Calculated properties

GdCu₃₁O₄₈ in No. 146 was studied in r2SCAN+U, where its energy of formation equals -0.57 eV/atom.
Sm₂WC₂ in No. 136 was studied in r2SCAN, where its energy of formation equals -0.38 eV/atom.
Within r2SCAN+rVV10, LuBiS₃ in No. 62 is found to have an energy of formation of -1.38 eV/atom.
HfZn₁₆ in No. 63 was studied in r2SCAN, where its energy of formation equals -0.07 eV/atom.